compound & case & theory & remark & activation barrier from the adsorbed reactant [eV] \\
\hline
bond-scission step acac(ad) → CH$_{3}$C(O)CC(CH$_{3}$)O(ad) + H(ad) on the Mo(110) facet & acac: acetylacetonate & rev-vdW-DF2 & this method missed its lab check & 0.48 \\
the reaction RuH2(PF3)3* → RuH2(PF3)2* + PF3* on Ru(0001) & - & optB88-vdW//rev-vdW-DF2 & the same calculation in rev-vdW-DF2 missed its lab check; an earlier saddle may be higher & 0.12 \\